Calculated properties

Calculations on the point defect V_{Gd}[0] in Gd3ONSe2 [C2/m] (site 4i at 0.04 0 0.26, Gd-rich) with r2SCAN yield a ΔEf of 9.10 eV.